La2CoPtC [P4/mmm], on the lattice of La2CoAuC by optB88-vdW -> magnetic moment per atom 0.0 μ_B/atom
Zr2Fe2GeSb [No. 122], ferromagnetic (001) planes stacked antiferromagnetically by v2-sregTM -> magnetic moment per atom 0.0 μ_B/atom
Eu2STe [P4/mmm] by LDA -> magnetic moment per atom 3.5 μ_B/atom
tetragonal Sr2NiWO6, uniaxial strain ∥ [001]: -1% by mBJ -> magnetic moment per atom 0.2 μ_B/atom
VNi2Si2 [No. 139] by r²SCAN -> magnetic moment per atom 0.2 μ_B/atom
Cu2Cr3SbS8 [No. 166] by HSE12 -> magnetic moment per atom 0.6 μ_B/atom
NpP [P63/mmc] by HSE -> magnetic moment per atom 2.0 μ_B/atom
Mn3Ni5 [No. 65], uniaxial strain ∥ [010]: +1% by r²SCAN -> magnetic moment per atom 1.8 μ_B/atom
Nb2Fe3Ni [No. 166], parallel (FM) spin order by AM05 -> magnetic moment per atom 0.4 μ_B/atom
SrPtMnGe2 [I-4m2] by LDA -> magnetic moment per atom 0.3 μ_B/atom
V2Pd2GeSi [No. 26] by PBEsol+SOC -> magnetic moment per atom 0.3 μ_B/atom
HfZrNiCo [No. 216], constrained to the HfZrRuCo lattice by r²SCAN+rVV10 -> magnetic moment per atom 0.1 μ_B/atom